First-principles data

| Compound | Space group | Method | Remark | Net magnetic moment [μB per atom] |
|---|---|---|---|---|
| CdPoO₃ | Pna2₁, #33 | DFT-PBEsol | - | 0.0 |
| BaFe₂O₂S₂ | Fmmm, #69 | DFT-r2SCAN | - | 0.0 |
| Cr6SiS | Pm-3 | DFT-PBE | - | 0.0 |
| Rb₂SiF₆ | Fm-3m, #225 | r2SCAN0 | - | 0.0 |
| LiOsMoO6 | R3 | DFT-r2SCAN | - | 0.0 |
| LiTaSe₂ | R3m, #160 | DFT-r2SCAN | - | 0.0 |
| PbBiO₂Br | Cmcm, #63 | vdW-DF3-opt2 | - | 0.0 |
| PbF₂ | I4/mmm, #139 | r2SCANh | - | 0.0 |
| CrTcCl₆ | R-3, #148 | r2SCAN+rVV10 | - | 0.1 |
| ThNiSn | Pnma, #62 | DFT-r2SCAN | - | 0.0 |
| Cs₂NiSb₂ | I4/mmm, #139 | DFT-r2SCAN | the magnetic order is undecided | 0.0 |
| Cu2GaBS4 | I-42m | DFT-HSE06 | - | 0.0 |
| ZnPtO3 | R-3 | r2SCAN+rVV10 | - | 0.0 |
| ThTl₂PbPo₄ | P2/m, #10 | r2SCAN+rVV10 | - | 0.0 |
| Cs2CrCl6 | Fm-3m | r2SCAN+U+rVV10 | - | 0.2 |
| MnI2 | P-3m1 | r2SCAN+rVV10 | - | 0.0 |
| Mn₂NiBi₂ | P-4m2, #115 | DFT-r2SCAN | - | 1.6 |
| BaIr2Ge2 | I4/mmm | DFT-PBE | - | 0.0 |
| RbLaAlF₇ | P2₁, #4 | r2SCANh | - | 0.0 |
| Sc₂Pd₂Pb | P4/mbm, #127 | DFT-r2SCAN | - | 0.0 |
| Pb(OH)₄ | Fdd2, #43 | r2SCAN+rVV10 | - | 0.0 |
| CaLaReO₆ | Aea2, #41 | DFT-r2SCAN | - | 0.0 |
| NiV₂Br₆ | Pnnm, #58 | r2SCAN+rVV10 | - | 0.4 |
| BaYCo₂O₅ | P4mm, #99 | r2SCAN+U | - | 0.3 |
| KAgO2 | Cmcm | r2SCAN+rVV10 | - | 0.0 |
| Sr2CoO3Cl | P21/m | r2SCAN+U+rVV10 | - | 0.0 |
| Ir₂NbAl | Fm-3m, #225 | DFT-PBE | - | 0.0 |
| CsNa(OH)₂·4H₂O | P4mm, #99 | r2SCAN+rVV10 | - | 0.0 |
| Co₂OI₂ | I4/mmm, #139 | r2SCAN+U+rVV10 | - | 0.0 |
| Lu₄Bi₃ | I-43d, #220 | DFT-r2SCAN | - | 0.4 |
| TaNbBi2 | P21/m | DFT-PBE | - | 0.0 |
| VBr3 | Ama2 | r2SCAN+U+rVV10 | - | 0.5 |